Calculated properties

HSE06 hybrid DFT gives a (110) film of RhPt2Al3 (about 8 Å thick, with Ru for the outermost Al) (remark: doubtful) a work function Φ of 4.75 eV. DFT-LDA gives the point defect Bi_Sb in a sheet of SbSe₂ (1 in 12) a work function Φ of 5.60 eV.